First-principles data

CoIr on amorphous ZrO2 by r2SCAN meta-GGA (remark: a learned potential made the glass) => separated-electrode WF 4.83 eV, unrelaxed interfacial separation energy per unit area 2.34 J/m2
Zn0.5625Cd0.4375Se/Hg0.0625Zn0.1875Cd0.125Mg0.625Se on InP(001) by HSE06 + SOC => conduction band step from Zn0.5625Cd0.4375Se to Hg0.0625Zn0.1875Cd0.125Mg0.625Se 0.336 eV, valence band step from Hg0.0625Zn0.1875Cd0.125Mg0.625Se to Zn0.5625Cd0.4375Se 0.453 eV, computed band gap of Zn0.5625Cd0.4375Se 1.78 eV, computed band gap of Hg0.0625Zn0.1875Cd0.125Mg0.625Se 2.56 eV
Rh (111) in contact with ZrO2 (101) (tetragonal zirconia structure) by r2SCAN+rVV10 with HSE06 band edges => n-type barrier height 2.33 eV
CuAl2 (110)/cubic HfO2 (111) stack by r2SCAN+rVV10 with HSE06 band edges (remark: this method failed a lab check: a barrier's change between two metals on one substrate) => n-type barrier height 0.810 eV, p-type barrier height 4.62 eV
1L-MoSTe/1L-HfNBr by HSE06 with r2SCAN's spin-orbit shift => computed band gap of HfNBr 2.97 eV, computed band gap of MoSTe 1.49 eV
BeO (11-20)/Nb2O5 (001) stack by r2SCAN+rVV10 => work per unit area to separate the interface into two free surfaces 1.31 J/m2, shortest film–substrate distance 1.58 Å, interface dipole -0.593 eV
MoTeSe on WSSe by r2SCAN+rVV10 => interfacial binding energy (E_b) 17.6 meV/Å², vdW gap width 3.53 Å, interface dipole 0.0627 eV
palmierite-type Ba3Nb2O8 in R-3m by G₀W₀@r2SCAN (with r2SCAN's spin-orbit coupling added) => computed minimum direct band gap (G0W0+SOC) 6.80 eV, computed G0W0+SOC direct–fundamental gap difference 0.09 eV